Computed values

| crystal | space group | functional | result |
|---|---|---|---|
| potassium trisulfide (K2S3) | Cmc21, No. 36 | r2SCAN with spin–orbit coupling | intrinsic electrical conductivity divided by the relaxation time at 900 K 0.00083 ×10¹⁸ per Ω m s |
| CuGe2P3 | Cc | HSE06 with spin–orbit coupling | intrinsic electrical conductivity divided by the relaxation time at room temperature 6.3e-06 ×10¹⁸ per Ω m s; intrinsic electrical conductivity divided by the relaxation time at 600 K 0.0097 ×10¹⁸ per Ω m s; intrinsic electrical conductivity divided by the relaxation time at 900 K 0.15 ×10¹⁸ per Ω m s |